o-HfO2 (#29), Ti_Hf, charge -2, spin 1, about C1 symmetry, nucleus: O with 3 Hf at 2.03 to 2.14 Å, 3.55 Å from the atom with the most spin by r2SCAN on HSE06 geometries (remark: the electron may be partly the host's own) → oxygen-17 quadrupole coupling constant (QCC) 1.44 MHz, atomic spin population (Voronoi partitioning) 0.014 electrons